Compound	Case	Method	Remark	Result
isolated system of one neutral oxygen atom and one neutral lead atom	lowest electronic state found, relative to the separated-atom limit	scalar-relativistic ωB97M-V	not checked against measurements	interaction energy at a separation of 0.2 Å 10299.1 eV; interaction energy at a separation of 0.25 Å 6405.8 eV; interaction energy at a separation of 0.3 Å 4145.0 eV; interaction energy at a separation of 0.35 Å 2797.9 eV; interaction energy at a separation of 0.4 Å 1964.3 eV; interaction energy at a separation of 0.45 Å 1418.4 eV
a free-standing (011) film of 8 cation layers cut from polar orthorhombic (Pca21) ZrO2	polar axis c, with 1 HF taken up on each face per 38 Å² cell	r2SCAN+rVV10	not checked against measurements; it may have no barrier to the lower form; only metastable	average bond length of OH coordinated to 2 cations on the negatively polarized surface 2.20 angstrom; ⟨q_Bader⟩ for OH coordinated by 2 cations on the negative polar face -0.70 e
amorphous Si₃N₄ surface bearing 4.3 fluorine atoms and 4.3 NH groups per square nanometer	etch step (*N)2SiF2 + COF2(g) → (*N)SiF3 + *N(COF) (COF2 breaking the Si-N back bond; once the site has reacted with 1 HF), Si site with initial bond lengths Si-F 1.58, 1.58 Å and Si-N 1.72, 1.74 Å, breaking the 1.72 Å bond, 1.16 nm² cell	r2SCAN+rVV10	not checked against measurements; its edge-sharing tetrahedra may be unusually reactive; one patch of a glass that a learned potential made; one site of one small amorphous model; the surface is metastable, as it has a lower form	reaction energy ΔEr (product relative to isolated reactants) -1.31 eV
ZrOI + I⁺ + 2e⁻ channel in the electron ionization of gas-phase ZrOI₂	-	CCSD(T)//ωB97X-D3(BJ)	not checked against measurements; includes a large, rough spin-orbit shift	thermochemical onset at 0 K 13.89 eV
perovskite SrTiO₃:Ba (1 Ba_Sr per 4 f.u.)	(001) film clamped to the lattice of SrMoO3, space group Pm, pseudocubic axes a ≤ b	LDA	not checked against measurements; for one orientation of the dopants; omits the quantum motion that keeps real SrTiO3 non-polar; includes local shifts around the defects	average polar displacement of Ti along a 0.083 angstrom; mean Ti polar displacement along the b axis 0.082 angstrom; average c-axis polar displacement of titanium atoms 0.000 angstrom
4H-SiC	vanadium dopant on a C site, 4H structure, vanadium shifted off the quasicubic carbon site to an interstitial-like position next to the vacancy, 1×10²⁰ defects per cm³ in the +3 charge state, ignoring scattering by free carriers, at 300 K in the relaxation time approximation	PBEsol (partly with r2SCAN force constants) + T-matrix and Boltzmann transport	the same calculation in r2SCAN missed its lab check on dopants that give free carriers; the defect's scattering is probably a little low; from a small supercell, whose images affect the defect strongly	frequency below which phonons carry 50% of the heat 2.0 THz; cutoff phonon mean free path for 50% accumulation of κ_lat 1700 nm
amorphous mixed oxide of indium, gallium and zinc in the atomic proportions 4:1:1	In atom (bonded to 6 O; 3.73 Å from the defect) at an O vacancy holding one H (charge -1; as H on metal; the missing O was bonded to 2 In and 1 Ga; nearest metals In at 1.7 Å, In at 1.8 Å, In at 2.1 Å, In at 3.0 Å and In at 3.6 Å)	HSE06 on r2SCAN geometries	such values missed their lab check, which had only other elements; a learned potential made the glass; it may ionize in a larger cell; metals trap two of the electrons, and in HSE06 such forms are almost never as stable as charge +1	¹¹⁵In C_Q -141 MHz
O-atom transfer Co(CO)₃(g) + N₂O(g) → CoO(CO)₃(g) + N₂(g)	-	CCSD(T)//ωB97X-D3(BJ)	the same calculation in ωB97M-V missed its lab check on transition metals' reaction enthalpies; a large T1 diagnostic	ΔH of reaction at 298 K -172.6 kJ mol⁻¹
a-SiO₂ slab with 4.1 surface OH per nm²	reaction O-H* + HfCl4 → O-HfCl3* + HCl at a full inhibitor layer of butanoic acid (bound by nPrCOOH + OH* → C4H7O2* + H2O; 3.4 per nm²), less one molecule per cell,, 1.45 nm² of surface per supercell	optB88-vdW//r2SCAN+rVV10	not checked against measurements; an unconfirmed saddle; one patch of a glass that a learned potential made; the slab has a lower form	ETS relative to the separated reactants -1.18 eV; activation energy Ea referenced to the adsorbed state 0.60 eV; transition-state destabilization by the inhibitor (positive if raised), inhibited minus uninhibited surface at their respective best sites -0.49 eV
bare Si(100), with buckled dimers (p(2×2))	N atom (bonded to 3 Si of the surface) of reacted NF3 (split into N (on Si) and 3 × F (on Si)), coverage 0.85 per nm²	r2SCAN ΔSCF on r2SCAN+rVV10 geometries	not checked against measurements; other products may be lower	ΔBE(N 1s) vs. gas-phase NF₃ (reference N bonded to 3 F) -11.81 eV; initial-state N 1s chemical shift referenced to N bonded to 3 F atoms in the free NF₃ molecule -7.58 eV; screening contribution to the N 1s binding energy shift with respect to N bound to 3 F atoms in gaseous NF₃ -4.23 eV
aqueous cleavage of the Sn-O bond of Sn(OH)3-OGa(OH)2(H2O) (a cluster model of an oxide of In, Ga, Zn or Sn, such as IGZO or ITO) by H2O2 (keeping its O-O bond)	3 extra explicit H2O, [etchant] = 1 M, incoming ligand coordinates to the metal first	r2SCAN-D4/SMD//B3LYP-D4	this method missed its lab check; includes the metal's uptake of water; the metal may hold too few waters; forms with a further bridge, which can be much lower, were left out	relative Gibbs energy of the pre-reactive complex (25 °C, separated reactants as zero) -73.8 kJ mol⁻¹; G_rel of the 1st TS (forming Sn–O bond, 25 °C, zero at separated reactants) -24.4 kJ mol⁻¹; ΔG of the first intermediate (bond unbroken, new non-aqua ligand on the metal) vs. separated reactants at 25 °C -39.7 kJ mol⁻¹; G(TS2, 2 H transfers) − G(separated reactants) at 25 °C -41.1 kJ mol⁻¹; ΔG of the second intermediate vs. separated reactants (bond intact, new ligand other than H2O on the metal, 25 °C) -79.9 kJ mol⁻¹; TS3 Gibbs energy vs. free reactants (2 H transfers, 25 °C) -39.3 kJ mol⁻¹
clean Pt(111)	full inhibitor layer of aniline (bound by aniline → aniline*), surface cell area 1.67 nm², 1.8 molecules nm⁻²	optB88-vdW//r2SCAN+rVV10	r2SCAN+rVV10 missed its lab check on layers' densities and losses	mean ΔEr per molecule -1.71 eV; reaction energy for returning the most weakly bound molecule to the layer -1.24 eV
the aqueous cleavage of the Si-O bond of Si(OSiH3)F2-OSiH3 (a cluster model of SiO2) by H2F3⁻	3 further explicit waters, etchant at 1 mol/L, associative path	PBE0-D3(BJ)/SMD//B3LYP-D4	this method missed its lab check	Gibbs free energy barrier at 25 °C (largest rise from the reactants or any preceding minimum) 40.0 kJ mol⁻¹; log10 of the Eyring rate constant per bond (s⁻¹) at 25 °C and 1 M etchant 5.8
gas-phase protolysis MoOCl4 + CH3CH(CH3)OH → MoO(CH3CH(CH3)O)Cl3 + HCl	-	r2SCAN-D4//ωB97X-D3(BJ)	the same calculation in ωB97M-V missed its lab check on activation energies	ΔH‡ (298 K, singlet path, vs. separated reactants) -18.4 kJ mol⁻¹
Mo(110) with 3.6 F per nm² on its terrace	etch step *MoF + *F → MoF2(g) (the Mo is an adatom, and takes F from the terrace), 1.12 nm² cell	rev-vdW-DF2//r2SCAN+rVV10	not checked against measurements; a higher saddle may lie on the way; the open-shell product is less sure	max_(i<j) (Ej − Ei) along the reaction path, including desorption 5.30 eV
zinc blende BAs	-	HSE	-	isotropic on-site force constant of B 17.8 eV/Å²